Computed values

We ran transition-state theory on rev-vdW-DF2//r²SCAN+rVV10 on MoOCl4 adsorbed on a full inhibitor layer of ethanol (bound by EtOH → C2H5O* + ½ H2; 5.9 per nm²) on bare Mo(110) (1.54 nm² cell) (remark: not checked against measurements; the adsorbed precursor is ionized, so this holds only at about one per cell; with estimated vibrations) and found that its activation energy of non-dissociative desorption at 400 °C (Arrhenius) is 2.26 eV, its common logarithm of k_des in s⁻¹ for the molecularly adsorbed species leaving intact at 250 °C is -5.3, its common logarithm of k_des in s⁻¹ for the molecularly adsorbed species leaving intact at 400 °C is -0.4 and its common logarithm of k_des in s⁻¹ for the molecularly adsorbed species leaving intact at 550 °C is 2.7.
When aqueous [Sn(NH3)(OH)4(H2O)] (distorted octahedral, singlet) is calculated with B3LYP-D4/C-PCM with no outer waters, the r(O–H) for the most positive H is 0.972 Å, the vibrational zero-point energy is 299.9 kJ mol⁻¹ and the coordination number of the Sn center is 6.
When an O atom (in a molecule with no bond to the surface; bonded to H and C; accepting 2 H bonds from O, donating an H bond to O) of intact adsorbed iPrOH on hydroxylated α-Al2O3(0001), with 15.3 bridging OH per nm² (coverage 0.73 per nm²) is calculated with PBEsol ΔSCF on r²SCAN+rVV10 geometries, the O 1s core ionization energy (relative to the vacuum level of the surface with no adsorbate, calibrated using one experimental peak) is 536.59 eV and the O 1s BE shift from the substrate signal is 2.25 eV.
We ran DD-PBE0 on a peroxide center from intrinsic hole trapping (q = +2) in amorphous indium-gallium-zinc oxide with a metal atom ratio of 4:1:1 (on atoms at most a few Å from an O site at the VB maximum, starting bond distances to Zn/Zn/In = 1.92/1.92/2.04 Å, EC − EF = 0, ref. perfect film) (remark: a learned potential made the glass; not checked against measurements, and a related check on crystals missed; one site in one model) and found that its defect formation energy, q = +2 is 3.19 eV.
We ran ωB97M-V//r²SCAN+rVV10 on the etch step (*N)3SiF + H2O(g) → (*N)2SiF(OH) + *NH (H2O breaking the Si-N back bond) on amorphous Si3N4 with 4.3 NH2 and 4.3 NH per nm² (Si site, starting bonds (Å): F 1.59, N 1.73, N 1.76, N 1.78, cell 1.16 nm²) (remark: not checked against measurements; one patch of a glass that a learned potential made; one site of one small amorphous model; the surface is metastable, as it has a lower form) and found that its adsorption energy before reaction (negative if bound) is -0.60 eV.
When an O atom (bonded to 2 In and 2 Zn; 3.32 Å from the defect) at interstitial H (charge -1; as a hydroxyl; nearest metals Zn at 2.5 Å, In at 2.7 Å, In at 2.7 Å, Zn at 3.1 Å and In at 3.3 Å) in a-InGaZnO₄ at a low density of 5.24 g/cm³ is calculated with DFT (r2SCAN) (remark: not checked against measurements; a learned potential made the glass; it may ionize in a larger cell; metals trap two of the electrons, and in HSE06 such forms are almost never as stable as charge +1; includes a lasting rearrangement of the glass; without the cell's charged background, about 0.2 eV higher per unit of positive charge; with the core hole its sign may differ), the initial-state O 1s core-level binding energy shift relative to the O average in the defect-free film is -0.08 eV and the initial-state O 1s core-level binding energy shift relative to the same atom in the defect-free structure is 0.13 eV.
When the reactant complex of the gas-phase ligand exchange IrF6 + Al(C2H5)3 → Ir(C2H5)F5 + Al(C2H5)2F (quartet) is calculated with PW6B95-D3(BJ)//ωB97X-D3(BJ) (remark: not checked against measurements; strong spin-orbit coupling is left out), the ΔH(298 K) relative to separated reactants is -287.3 kJ mol⁻¹.
We ran ωB97X-D3(BJ) on gaseous MoCl2(NH2)⁻ (quintet, anion of: amidodichloromolybdenum) and found that its zero-point energy is 0.713 eV, its lowest harmonic vibrational wavenumber is 59 1/cm and its ω_max (harmonic) is 3622 1/cm.